Calculated properties

Q: What does PBE give for a Sn-for-Al substitution (site 1 of 5) in triclinic InAl5P6 (space group P1, #1) (1 out of 10)?
A: The ΔE_sub is 1.97 eV.

Q: What does revPBE give for the (110) surface of RhPt (space group P4/mmm) (3.8 Å film)?
A: The density of states within about 0.2 eV of the Fermi energy is 1.778 states/eV per atom.

Q: What does r²SCANh give for monoclinic In5GaSbAs5 (space group Cm, #8) (remark: doubtful: it includes the strain energy of another functional's geometry)?
A: The formation energy referenced to the Cm phases of In5GaAs6 and In5GaSb6 is 11.93 meV/atom.

Q: What does PBE give for monoclinic GeCSi10 (space group Cm, #8)?
A: The bulk modulus B0 is 93 GPa.

Task: estimate the MACE-MPA-0+D3(BJ) (machine-learned potential) result for a 2D form of monoclinic SnGeSb4Te8 (space group Cm, #8) (1 monolayer).
Answer: formation enthalpy -0.09 eV/atom

Q: What does PBE+D3(BJ) give for orthorhombic SnSeS (space group Imma, #74)?
A: The V/N is 25.2 Å^3/atom.

Q: What does HSE06@PBE give for a sheet of Bi2S3 (space group R-3m) (1 layer)?
A: The EA is 5.07 eV.

Task: estimate the LDA result for triclinic Pb2Al3GaO8 (space group P1, #1).
Answer: V/N 13.8 Å^3/atom

Q: What does PBEsol give for the zincblende SiGe (110) surface (9.8-Å-thick slab passivated with hydrogen)?
A: The surface energy referenced to the bulk and molecular H2 is 0.263 J/m2.

Task: estimate the PBE result for tetragonal CsKSn4Cl10 (space group I422, #97).
Answer: average high-frequency dielectric constant 3.745, long-wavelength index of refraction (isotropic average) 1.935 and Δn (ne − no) -0.274

Q: What does PBEsol give for monoclinic Ba2SO5 (space group C2/m, #12) (remark: doubtful: it includes the strain energy of another functional's geometry)?
A: The formation enthalpy is -2.42 eV/atom.

Task: estimate the PBE result for tetragonal FeNiTlS2 (space group I-4m2, #119) (remark: not the ground state).
Answer: net magnetic moment μ 0.41 Bohr magnetons per atom

Task: estimate the PBE result for a film with its surfaces parallel to the (10-10) planes of zinc telluride (ZnTe) (approximately 7 Å thick, with S on the outermost Te sites).
Answer: ionization energy 5.90 eV

Task: estimate the PBE result for the monoclinic CoNiSi2 (100) surface (space group P21, #4) (4.4 Å slab) (remark: doubtful: it includes the strain energy of another functional's geometry).
Answer: E_surf 1.27 J/m2

Task: estimate the MACE-MPA-0 (machine-learned potential) result for a neutral missing W atom (next to 6 Se) in trigonal W2SSe3 (space group P-3m1, #164) (36-atom host supercell, chemical potentials taken from the elemental phases) (remark: doubtful: it includes the strain energy of another functional's geometry).
Answer: defect formation energy 3.07 eV

Q: What does PBE give for trigonal ZrTiO2 (space group P321, #150)?
A: The density of states within about 0.4 eV of the Fermi energy is 0.172 states/eV per atom.